Computed values

monoclinic NaAgSe2 (10-1) (space group C2/m, No. 12) by r²SCAN+rVV10 => WF 5.46 eV
rhombohedral Ca6La6ScAl12Hf6SbO48 (02-21) (space group R-3, No. 148) by DFT-r2SCAN (remark: may be polar) => γ_surf 1.60 J m-2
orthorhombic ZnAlAsTe (space group Pmn2_1, No. 31) by G₀W₀@r²SCAN => calculated direct–fundamental quasiparticle gap difference (G₀W₀, electron–hole interaction neglected) 0.00 eV
cubic OsIrAl2 (331) (space group Fm-3m, No. 225) by DFT-r2SCAN => γ_surf 2.87 J m-2
tetragonal ZnAl4 (space group I4/m, No. 87), spin-orbit: if heavy by r²SCAN with the coupling to phonons => linear specific heat coefficient γel (r2SCAN, incl. any SOC correction) 5.62 mJ/(mol K²)
tetragonal Y2ZnAs4 (110) (space group P-4m2, No. 115) by DFT-PBEsol => γ_surf 0.93 J m-2
GaAlN2 (space group P3m1) by DFT-r2SCAN => compression modulus 204 GPa
TlPb6NiSbSi6O21 (space group R-3) by DFT-HSE06 => calculated Eg (direct) 3.63 eV
MnP-type IrSi by DFT-PBEsol => net spin moment 0.00 Bohr magnetons per atom
orthorhombic Ge2ON2 (space group Imm2, No. 44) by DFT-HSE06 => calculated Eg (direct) 4.54 eV, calculated density 4.52 g/cm^3, ΔE vs. competing phases 28 meV per atom
monoclinic ordered Ta0.5Nb0.5N (space group Pm, No. 6) by DFT-r2SCAN => net spin moment 0.00 Bohr magnetons per atom
chalcopyrite CdSnP2 by DFT-r2SCAN => average volume per atom 25.5 Å³/atom
hexagonal BiTeCl (space group P6_3mc, No. 186) by r²SCAN+rVV10 => average volume per atom 33.0 Å³/atom
orthorhombic MnVF4 (space group Pnma, No. 62), temperature: 300 by Boltzmann equation in PET-OMat, on a structure that the potential relaxed and DFT didn't => average phonon thermal conductivity at 300 K from Boltzmann transport with an ML potential 6.38 W/(m K), highest principal lattice thermal conductivity at 300 K from the Peierls–Boltzmann equation with a machine-learned force field 11.48 W/(m K), κL along the lowest-κ direction at 300 K (MLIP, BTE) 3.79 W/(m K), highest-to-lowest directional ratio of lattice thermal conductivity κl at 300 K obtained by solving the BTE with a machine learning potential (MLP) 3.03, direction-averaged LTC in the isotopically pure limit at 300 K (MLP-based phonon BTE) 6.38 W/(m K), average phonon broadening relative to mode frequency at 300 K from the BTE with a machine-learning force field 2.00 %
tetragonal Zn4PdO5 (space group P4_2/mmc, No. 131), temperature: 300, grain: 20 by DFT-r2SCAN => largest eigenvalue of κ_lat (r2SCAN, phonon BTE, T = 300 K) 32.51 W/(m K), isotopically pure average lattice thermal conductivity at 300 K (r2SCAN, BTE) 29.74 W/(m K), fractional four-phonon contribution to the inverse lifetime of heat-carrying phonons at 300 K from Boltzmann transport theory at the r2SCAN level 11.1 %, thermal-conductivity-weighted median phonon mean free path at 300 K from r2SCAN BTE calculations 73.4 nm, lattice thermal conductivity along the a axis at 300 K from the Boltzmann transport equation with r2SCAN 32.51 W/(m K), κ_lat,b (300 K, BTE, r2SCAN) 32.51 W/(m K)
tetragonal RuTa2O6 (space group P4_2/mnm, No. 136) by DFT-HSE06 => calculated Eg (direct) 2.30 eV
trigonal WAlGe (space group P3_212, No. 153) by DFT-PBEsol => ΔEf -0.14 eV per atom
Zn2AuInSn2Te8 (space group P-4), temperature: 300 by Boltzmann equation in r²SCAN => average κL at 300 K (BTE, r2SCAN) 0.83 W/(m K), lowest directional κL at 300 K (r2SCAN, phonon BTE) 0.73 W/(m K), lattice thermal conductivity anisotropy ratio κ_max/κ_min at 300 K (BTE, r2SCAN) 1.21, average frequency-normalised phonon linewidth at 300 K (Boltzmann transport, r2SCAN) 2.44 %, relative coherence contribution to the lattice thermal conductivity at 300 K (BTE, r2SCAN) 9.35 %
Ag2Ti2VO6(PO4) (space group Pna21) by r²SCAN+rVV10 => ΔEf -2.38 eV per atom
hexagonal ordered NbSe0.25S0.75 (10-10) (space group P-6m2, No. 187) by DFT-PBEsol => γ_surf 1.15 J m-2
cubic BAs by G₀W₀@r²SCAN => calculated direct–fundamental quasiparticle gap difference (G₀W₀, electron–hole interaction neglected) 2.22 eV
monoclinic Y2Zr3N6 (space group C2/m, No. 12) by DFT-r2SCAN => calculated density 5.73 g/cm^3, ΔE vs. competing phases 62 meV per atom, cohesive energy 6.75 eV per atom
tetragonal ZnBe4Te5 (space group I-4, No. 82) by DFT-HSE06 => calculated Eg (direct) 3.28 eV, calculated Eg^SOC 2.45 eV, calculated density 5.22 g/cm^3, ΔE vs. competing phases 10 meV per atom
orthorhombic Sr2AgSc2Ge2VO12 (space group Ibca, No. 73) by DFT-r2SCAN => ΔEf -2.72 eV per atom